potassium fluorotitanate (K2TiF6) (P-3m1, #164), (10-10) face, 14.8 Å film | r²SCAN+D3(BJ)-ATM | VBM depth below vacuum: 7.8 eV